DFT results

formula & symmetry & system & functional & result \\
\hline
Co$_{4}$Ni$_{3}$ & Immm & (110)-oriented surface, film thickness 4.0 Å & PBEsol+DMFT & largest screened d-shell local moment in the paramagnetic phase 1.234 μ_B; highest instantaneous on-site magnetic moment of the d electrons 1.744 μ_B; m*/m$_{band}$ 2.954 \\
Mo$_{2}$SSe$_{2}$Te & Cm & - & rVV10 & compression modulus 46 GPa \\